Computed values

compound, space group, method, result
Hf2N2Te, Immm, r²SCAN, energy above hull 0.0 meV/atom; cohesive energy 6.56 eV/atom; density 8.90 g/cm³; formation energy with spin-orbit coupling -1.638 eV/atom
LaMnC, P4/nmm, r2SCAN+rVV10, quadrupole coupling size (Mn) 27.7 MHz; highest NQR line (Mn) 8.30 MHz; field gradient Vzz (C) 0.33 ×10²¹ V/m²; field gradient's asymmetry (C) 0.00
CrSn3(PO4)6, R3, r²SCAN, "electrons per atom (filled shells, P 3p) 1.0; band centre from the valence band top (filled shells, P 3p) -5.02 eV; electrons per atom (filled shells, O 2p) 5.0; band centre from the valence band top (filled shells, O 2p) -2.76 eV"
Cr5Ir, P4/mmm, r²SCAN, states at the Fermi level 0.75 per eV per atom
Sr2RhPtGa4, Amm2, r²SCAN, permittivity at 633 nm (ε1) -8.5; permittivity at 633 nm (ε2) 12
C4H14N16O2, P-1, r2SCAN+rVV10, "electrons per atom (filled shells, N 2p) 3.5; band centre from the valence band top (filled shells, N 2p) -5.36 eV"
Ti6FeGe2, P-62m, r²SCAN, states at the Fermi level per eV per atom of its element (Ti 3d) 0.86; states at the Fermi level per eV per atom of its element (Fe 3d) 0.75; states at the Fermi level per eV per atom of its element (Ge 4s) 0.005; states at the Fermi level per eV per atom of its element (Ge 4p) 0.13
Pd5AuIn2, Pbam, r²SCAN, states at the Fermi level per eV per atom of its element (Pd 4d) 0.28; states at the Fermi level per eV per atom of its element (Au 5d) 0.081; states at the Fermi level per eV per atom of its element (In 5s) 0.16; states at the Fermi level per eV per atom of its element (In 5p) 0.17